First-principles data

According to DFT-PBEsol, Ca₂CoTeO₆ (P2₁/c, no. 14) has a formation energy of -1.9 eV/atom.
According to DFT-PBEsol, the neutral V_{In} defect (site 6 of 6) in In₃NPSb (Cm, no. 8) (36-atom supercell, referenced to the pure elements) has a formation energy of 2.7 eV.
At the DFT-PBEsol level, the (010) surface of Co2Ag3Al3 (Cm) (4.3 Å film) shows a mean distance to the nearest neighbour of 2.460 Å, a distance between the film's outermost nuclei of 3.317 Å and a shortest distance between two atoms of 2.113 Å.
At the r2SCAN+SOC level, Zr2PtPdAlGa (Amm2) shows a density of states within about 0.4 eV of the Fermi level of 0.578 states/eV per atom.